Computed values

Q: What does DFT-HSE06 give for a Co-for-B substitution (CoB) in c-boron nitride (charge -1, spin 3/2, about Td symmetry, nucleus: N with 3 B at 1.50 Å and 1 Co at 1.82 Å, 1.82 Å from the atom with the most spin, mean of 4 alike)?
A: The isotropic ¹⁴N hyperfine coupling a is 1.74 MHz, the axial ¹⁴N hyperfine coupling b (A∥ = a + 2b) is 1.59 MHz, the quadrupole coupling eQVzz/h of ¹⁴N is -2.18 MHz, the field-gradient asymmetry η is 0.00, the net spin on the atom (in its Voronoi cell) is 0.084 electrons and the net s spin on the atom (in its PAW sphere) is 0.002 electrons.

Task: estimate the G0W0@ωB97X-D3(BJ)//ωB97X-D3(BJ) result for gaseous AlMe(OMe)2 (name: dimethoxo(methyl)aluminium) (remark: not checked against measurements).
Answer: binding energy of occupied level 8 (counted from the highest, with levels of like energy grouped) 15.4 eV, binding energy of occupied level 9 (counted from the highest, with levels of like energy grouped) 15.8 eV, binding energy of occupied level 10 (counted from the highest, with levels of like energy grouped) 16.5 eV, binding energy of occupied level 11 (counted from the highest, with levels of like energy grouped) 22.0 eV, binding energy of occupied level 12 (counted from the highest, with levels of like energy grouped) 22.2 eV and binding energy of occupied level 13 (counted from the highest, with levels of like energy grouped) 30.4 eV

Q: What does HSE06 ΔSCF give for an O atom (bonded to 3 In at 2.17 to 2.42 Å and 1 Hf at 2.21 Å; 5.0 Å from the defect's centre; 1.1 Å into the amorphous In3GaZn2O8 from the interface) at an O vacancy (charge 0; 0.1 Å into the amorphous HfO2 from the interface) in a stack of amorphous HfO2 on amorphous In3GaZn2O8 (remark: atoms' shifts narrowly missed their lab check; one small model of the interface)?
A: The core-level O 1s binding-energy shift (relative to the same atom without the defect) is 0.02 eV.

Q: What does r²SCAN+rVV10 on rev-vdW-DF2 geometries give for an ordered monolayer of the carboxylic acid C19H38O2 (R-COOH → RCOO* + ½ H2, R = octadecyl) on bare Al(111) (remark: not checked against measurements; a thicker slab binds a little more weakly; a small difference, which magnifies errors)?
A: The reaction energy per added molecule (on going from 3.63 to 4.15 per nm², negative if favourable) is -3.9 eV and the reaction energy per added molecule (on going from 4.15 to 4.84 per nm², negative if favourable) is -2.9 eV.

Q: What does HSE06 ΔSCF on r²SCAN geometries give for an O atom (neighbours Zn at 1.93 Å (which has 4 O), Zn at 1.96 Å (4 O), Zn at 2.00 Å (4 O), In at 2.15 Å (5 O)) in a-In-Zn-O (cation ratio In:Zn = 1:5) (pristine, quenched model 3) (remark: not checked against measurements; a learned potential made the glass)?
A: The core-level O 1s binding-energy shift (relative to its element's mean in the defect-free film) is -0.07 eV.

Task: estimate the HISS result for Tc on Mg's site in MgO (Fm-3m) (net spin 2 μB at charge +1 and 1 μB at charge 0) (remark: this method missed its lab check).
Answer: transition level above valence band (+1/0) 4.70 eV and transition level below conduction band (+1/0) 3.11 eV

Q: What does harmonic transition-state theory on rev-vdW-DF2 give for *CCHCH2CHCCHCHC → *CCHCHCHCCHCHC + *H over Pt(111) (remark: this method missed its lab check on barriers)?
A: The log10 of the forward rate constant in s⁻¹ (200 °C) is 3.5, the log10 of the forward rate constant in s⁻¹ (300 °C) is 5.3, the log10 of the forward rate constant in s⁻¹ (400 °C) is 6.5 and the log10 of the backward rate constant in s⁻¹ (300 °C, per site at unit coverages) is 4.9.

Task: estimate the r²SCAN+rVV10 result for the reaction Si-H + H2S → Si-SH + H2 of one molecule with one Si-H bond in hydrogenated a-SiC containing 42 atom % H (Si40C44H60 supercell) (single site chosen for low product energy, bond length: 1.49 Å, attacked Si coordination: 1 H + 3 C, leaving H coordination: 1 Si) (remark: the glass is a bond-switching model).
Answer: calculated gap of the cell at Γ (before the molecule comes) 3.16 eV, calculated gap of the cell at Γ (with the molecule beside it, before it reacts) 3.11 eV, calculated gap of the cell at Γ (at the transition state) 2.93 eV and calculated gap of the cell at Γ (in the product) 3.15 eV

Q: What does RPBE on r²SCAN geometries give for Ga on N's site in NbN (P-6m2) (remark: not checked against measurements)?
A: The solution energy (against bulk Ga and N2) is 7.03 eV.

Q: What does DFT-r2SCAN give for a Ga atom (bonded to 5 O at 1.85 to 2.15 Å) in amorphous mixed oxide of indium, gallium and zinc in the atomic proportions 1:2:1 (pristine, quenched model 7) (remark: such values missed their lab check; a learned potential made the glass)?
A: The quadrupole coupling C_Q of ⁷¹Ga is -22.9 MHz and the field-gradient asymmetry η is 0.88.

Q: What does optB88-vdW on rev-vdW-DF2 geometries give for an ordered monolayer of the alkyne C12H5F17 (R-C≡CH → RCC* + ½ H2, R = 1H,1H,2H,2H-perfluorodecyl) on pristine Rh(111) (packing density 2.68 molecules/nm², 1 per supercell) (remark: this kind of calculation missed its lab check; such changes were mostly too negative; noisy by about 0.05 eV)?
A: The change in work function on coating is -0.12 eV.

Q: What does LAK on r²SCAN geometries give for an O atom (neighbours Zn at 1.92 Å (which has 4 O), Zn at 2.00 Å (4 O), Zn at 2.16 Å (4 O), In at 2.16 Å (5 O); 2.33 Å from the defect) at an O vacancy holding one H (charge +1; as H on metal; the missing O was bonded to 3 In and 1 Zn; nearest metals In at 2.0 Å, Zn at 2.3 Å, In at 2.4 Å, In at 2.5 Å and Zn at 2.8 Å) in amorphous mixed oxide of indium, gallium and zinc in the atomic proportions 2:1:3 (remark: such values missed their lab check; a learned potential made the glass)?
A: The quadrupole coupling C_Q of ¹⁷O is 1.54 MHz and the field-gradient asymmetry η is 0.61.